Computed values

## gaseous RuH(hfac)(CO)2⁻, doublet, anion of: dicarbonyl(hexafluoroacetylacetonato)hydridoruthenium
ωB97X-D3(BJ) results
centre-to-ligand Ru–H distance: 1.542 angstrom
centre-to-ligand Ru–O distance: 2.038 angstrom
centre-to-ligand Ru–C distance: 1.854 angstrom
C–Ru–C interatomic angle: 92 degrees
C-Ru-H bond angle: 85 degrees
narrowest C–Ru–O angle: 89 degrees